DFT results

Formula & Space group & Case & Method & Electron work function [eV] \\
\hline
(01$\bar{1}$5)-oriented Hf$_{2}$W$_{3}$Re surface & R$\bar{3}$m & - & DFT-r2SCAN & 4.07 \\
(001)-oriented LaCo$_{2}$Si$_{2}$ surface & P2$_{1}$/c & spin-paired calculation & DFT-r2SCAN & 2.78 \\
(123)-oriented La$_{6}$Rh$_{5}$ surface & Pnnm & - & DFT-r2SCAN & 2.94 \\
(110)-oriented Ni$_{2}$CuSi surface & Fm$\bar{3}$m & spin-paired calculation & DFT-r2SCAN & 5.04 \\
(210)-oriented WSi surface & P2$_{1}$3 & - & DFT-r2SCAN & 4.71 \\
(100)-oriented TaRhPt surface & Pnma & - & DFT-r2SCAN & 4.81 \\
(010)-oriented BaCu$_{4}$Ag surface & Cmmm & - & DFT-r2SCAN & 2.58 \\
(041)-oriented ScNiAl$_{2}$ surface & Cmcm & spin-paired calculation & DFT-r2SCAN & 3.92 \\